{"formula": "YGeSbO5", "sg": "Pbca", "xc": "DFT-r2SCAN", "Ge–O nearest-neighbor distance [Å]": 1.74, "Sb–O nearest-neighbor distance [Å]": 2.03, "Y–O nearest-neighbor distance [Å]": 2.28}
{"formula": "intermetallic VAl2", "sg": "#141", "xc": "DFT-r2SCAN", "closest Al–Al contact distance [Å]": 2.61, "V–Al nearest-neighbor distance [Å]": 2.62}
{"formula": "Sc2BiN", "sg": "P4/nmm", "xc": "DFT-r2SCAN", "Sc–N nearest-neighbor distance [Å]": 2.05, "Sc–Bi nearest-neighbor distance [Å]": 3.01}
{"formula": "intermetallic La3Cu3Zn", "sg": "#63", "xc": "DFT-r2SCAN", "Cu–Zn nearest-neighbor distance [Å]": 2.58, "closest Cu–Cu contact distance [Å]": 2.61, "La–Cu nearest-neighbor distance [Å]": 3.01}
{"formula": "NiAg2Au8", "sg": "C2/m", "xc": "DFT-r2SCAN", "Ni–Au nearest-neighbor distance [Å]": 2.79, "closest Au–Au contact distance [Å]": 2.80, "Ag–Au nearest-neighbor distance [Å]": 2.89}
{"formula": "PdPt4Cu4", "sg": "I4/mmm", "xc": "DFT-r2SCAN", "closest Cu–Cu contact distance [Å]": 2.56, "Pt–Cu nearest-neighbor distance [Å]": 2.64, "Pd–Cu nearest-neighbor distance [Å]": 2.72}
{"formula": "La6GeS4", "sg": "#63", "xc": "r2SCAN+rVV10", "La–S nearest-neighbor distance [Å]": 2.86, "La–Ge nearest-neighbor distance [Å]": 3.05}
{"formula": "intermetallic Mg3RhAg", "sg": "#63", "xc": "DFT-r2SCAN", "Mg–Rh nearest-neighbor distance [Å]": 2.69, "Mg–Ag nearest-neighbor distance [Å]": 2.74}
{"formula": "Zr5Si2Se2", "sg": "Cmce", "xc": "DFT-r2SCAN", "closest Si–Si contact distance [Å]": 2.47, "Zr–Si nearest-neighbor distance [Å]": 2.73, "Zr–Se nearest-neighbor distance [Å]": 2.81}
{"formula": "Pd6Cu5Si (palladium copper silicide)", "sg": "#65", "xc": "DFT-r2SCAN", "Pd–Si nearest-neighbor distance [Å]": 2.48, "Pd–Cu nearest-neighbor distance [Å]": 2.52}
{"formula": "K3FeF6 (potassium iron fluoride)", "sg": "#225", "xc": "r2SCAN+U", "Fe–F nearest-neighbor distance [Å]": 1.93, "K–F nearest-neighbor distance [Å]": 2.46}
{"formula": "BaY2MnS5", "sg": "I4/mcm", "xc": "DFT-r2SCAN", "Mn–S nearest-neighbor distance [Å]": 2.33, "Y–S nearest-neighbor distance [Å]": 2.70, "Ba–S nearest-neighbor distance [Å]": 3.37}